We ran DFT (PBE) on Se$_{8}$Te (P1, No. 1) and found that its theoretical density is 4.663 g/cc, its average nearest-neighbour interatomic distance is 2.432 Å, its cell parameter a is 6.810 Å, its cell parameter along the b axis is 6.817 Å, its c is 6.880 Å and its average distance d$_{avg}$ from Te to the 2 nearest atoms is 2.606 Å.
When MgCdO2 (P-4m2) is calculated with DFT (PBEsol), the theoretical density is 5.027 g/cc, the average nearest-neighbour interatomic distance is 2.038 Å, the average distance d$_{avg}$ from Cd to the 4 nearest atoms is 2.192 Å and the average distance d$_{avg}$ from Mg to the 4 nearest atoms is 1.986 Å.
We ran DFT (PBEsol) on AuCaPdSi$_{2}$ (F222, No. 22) and found that its theoretical density is 7.472 g/cc, its average nearest-neighbour interatomic distance is 2.575 Å, its average distance d$_{avg}$ from Pd to the 4 nearest atoms is 2.487 Å and its average distance d$_{avg}$ from Au to the 4 nearest atoms is 2.487 Å.
We ran DFT (PBE) on Ga10P8SbAs (Pm) and found that its theoretical density is 4.312 g/cc, its average nearest-neighbour interatomic distance is 2.398 Å, its cell parameter a is 6.856 Å, its cell parameter along the b axis is 3.963 Å, its c is 16.34 Å and its interaxial angle β in the conventional cell is 98.00 °.